Q: What does PBEsol+DMFT give for TlCrF$_6$ (R$\bar{3}$, No. 148) (+1.5% (0001) biaxial strain, out-of-plane dimension fixed)?
A: The largest lasting moment of a d shell in the paramagnet is 2.927 μB and the largest instantaneous moment of a d shell is 3.019 μB.

Task: estimate the PBEsol+DMFT result for Ni$_4$AgSn$_2$Sb (I4/mmm, No. 139) (at the lattice parameters of Ni$_4$InSn$_2$Sb).
Answer: largest lasting moment of a d shell in the paramagnet 0.077 μB, largest instantaneous moment of a d shell 0.950 μB and mass enhancement of the quasiparticles 1.267

Task: estimate the PBEsol+DMFT result for Hf2Ni6B (Fm-3m).
Answer: largest lasting moment of a d shell in the paramagnet 0.050 μB, largest instantaneous moment of a d shell 1.027 μB and mass enhancement of the quasiparticles 1.171

Task: estimate the PBEsol+DMFT result for FeTi$_2$Si$_2$ (P4/mbm, No. 127) (biaxial ε$_∥$ = +0.5%, (100) plane).
Answer: largest lasting moment of a d shell in the paramagnet 0.719 μB, largest instantaneous moment of a d shell 1.816 μB and mass enhancement of the quasiparticles 1.874

Q: What does PBEsol+DMFT give for VSi (Fm$\bar{3}$m, No. 225)?
A: The largest lasting moment of a d shell in the paramagnet is 0.327 μB, the largest instantaneous moment of a d shell is 1.869 μB and the mass enhancement of the quasiparticles is 1.318.

Q: What does PBEsol+DMFT give for ZrMnGe (I4/mmm, No. 139)?
A: The largest lasting moment of a d shell in the paramagnet is 2.029 μB and the largest instantaneous moment of a d shell is 2.705 μB.

Q: What does PBEsol+DMFT give for corundum-type V2O3 (R-3c) (+2.25% shear strain between [0001] and [11-20])?
A: The largest lasting moment of a d shell in the paramagnet is 1.673 μB, the largest instantaneous moment of a d shell is 2.090 μB and the mass enhancement of the quasiparticles is 4.872.

Task: estimate the PBEsol+DMFT result for Ba$_3$FeTa$_2$O$_9$ (P$\bar{3}$m1, No. 164) (biaxial ε$_∥$ = +3%, (0001) plane).
Answer: largest lasting moment of a d shell in the paramagnet 3.860 μB and largest instantaneous moment of a d shell 3.882 μB

Q: What does PBEsol+DMFT give for ZrTi$_2$Pt$_3$Si$_3$ (P3m1, No. 156)?
A: The largest lasting moment of a d shell in the paramagnet is 0.063 μB and the largest instantaneous moment of a d shell is 1.572 μB.

Task: estimate the PBEsol+DMFT result for Ti$_2$Mn$_2$Ni$_2$GaAl (P$\bar{4}$m2, No. 115).
Answer: largest lasting moment of a d shell in the paramagnet 0.465 μB, largest instantaneous moment of a d shell 1.849 μB and mass enhancement of the quasiparticles 1.379

Task: estimate the PBEsol+DMFT result for NbSeS (R-3m).
Answer: largest lasting moment of a d shell in the paramagnet 0.159 μB, largest instantaneous moment of a d shell 1.707 μB and mass enhancement of the quasiparticles 1.120

Task: estimate the PBEsol+DMFT result for MnFe$_4$Ni$_3$ (Pmm2, No. 25).
Answer: largest lasting moment of a d shell in the paramagnet 2.085 μB and largest instantaneous moment of a d shell 2.499 μB

Task: estimate the PBEsol+DMFT result for C15 NbCr$_2$ (Fd$\bar{3}$m, No. 227) (uniaxial [110] strain of +1%).
Answer: largest lasting moment of a d shell in the paramagnet 0.266 μB, largest instantaneous moment of a d shell 2.009 μB and mass enhancement of the quasiparticles 1.260

Task: estimate the PBEsol+DMFT result for CoPt$_2$Pd$_2$ (I4/mmm, No. 139) (at p = 15 GPa).
Answer: largest lasting moment of a d shell in the paramagnet 1.144 μB, largest instantaneous moment of a d shell 1.740 μB and mass enhancement of the quasiparticles 1.840

Task: estimate the PBEsol+DMFT result for Cr$_3$Si (Fm$\bar{3}$m, No. 225).
Answer: largest lasting moment of a d shell in the paramagnet 0.633 μB, largest instantaneous moment of a d shell 2.112 μB and mass enhancement of the quasiparticles 1.630

Task: estimate the PBEsol+DMFT result for RuAl2 (Fddd).
Answer: largest lasting moment of a d shell in the paramagnet 0.000 μB and largest instantaneous moment of a d shell 1.404 μB

Q: What does PBEsol+DMFT give for NbMn$_8$Fe$_3$ (P3m1, No. 156)?
A: The largest lasting moment of a d shell in the paramagnet is 1.141 μB, the largest instantaneous moment of a d shell is 2.152 μB and the mass enhancement of the quasiparticles is 1.831.

Q: What does PBEsol+DMFT give for V3MnAl2C2 (P3m1)?
A: The largest lasting moment of a d shell in the paramagnet is 0.982 μB, the largest instantaneous moment of a d shell is 2.121 μB and the mass enhancement of the quasiparticles is 1.723.

Q: What does PBEsol+DMFT give for TiPt$_3$S$_3$Te$_4$Se (Cm, No. 8) (biaxial ε$_∥$ = +0.8%, (100) plane)?
A: The largest lasting moment of a d shell in the paramagnet is 0.036 μB, the largest instantaneous moment of a d shell is 1.508 μB and the mass enhancement of the quasiparticles is 1.021.

Q: What does PBEsol+DMFT give for Co$_4$NiPt$_4$Cu (Cm, No. 8) (at p = 6 GPa)?
A: The largest lasting moment of a d shell in the paramagnet is 1.273 μB, the largest instantaneous moment of a d shell is 1.773 μB and the mass enhancement of the quasiparticles is 2.547.

Q: What does PBEsol+DMFT give for RuFeP2 (P21/m) (-0.5% biaxial strain in the (001) plane)?
A: The largest lasting moment of a d shell in the paramagnet is 0.288 μB, the largest instantaneous moment of a d shell is 1.638 μB and the mass enhancement of the quasiparticles is 1.407.

Task: estimate the PBEsol+DMFT result for VCo7 (P-6m2).
Answer: largest lasting moment of a d shell in the paramagnet 0.553 μB, largest instantaneous moment of a d shell 1.866 μB and mass enhancement of the quasiparticles 1.713

Task: estimate the PBEsol+DMFT result for ScMnF$_5$ (C2/c, No. 15).
Answer: largest lasting moment of a d shell in the paramagnet 4.910 μB and largest instantaneous moment of a d shell 4.919 μB

Q: What does PBEsol+DMFT give for Cr$_3$SnN (Pm$\bar{3}$m, No. 221)?
A: The largest lasting moment of a d shell in the paramagnet is 1.029 μB, the largest instantaneous moment of a d shell is 2.250 μB and the mass enhancement of the quasiparticles is 2.307.